First-principles data

| Compound | Case | Functional | Remark | ¹¹⁵In quadrupolar coupling constant C_Q [MHz] |
|---|---|---|---|---|
| amorphous In-Ga oxide (In:Ga = 2:1) | In atom (bonded to 5 O; 2.54 Å from the defect) at interstitial H (charge +1; as a hydroxyl; nearest metals In at 2.5 Å, In at 2.7 Å, Ga at 2.7 Å, In at 2.7 Å and In at 2.9 Å) | LAK on r2SCAN geometries | such values missed their lab check, which had only other elements; a learned potential made the glass | 259 |
| amorphous ternary oxide containing indium and zinc in a mole ratio of 5 to 1 | In atom (bonded to 5 O; 2.43 Å from the defect) at an O vacancy with one H 3.7 Å away (charge -1; as H on metal; the missing O was bonded to 3 In; the metals nearest to the vacant site are In at 1.9 Å, In at 2.0 Å, In at 2.4 Å, In at 2.7 Å and Zn at 4.0 Å) | HSE06 on r2SCAN geometries | such values missed their lab check, which had only other elements; a learned potential made the glass; the structure isn't a minimum in HSE06; it may ionize in a larger cell; metals trap two of the electrons, and in HSE06 such forms are almost never as stable as charge +1 | 272 |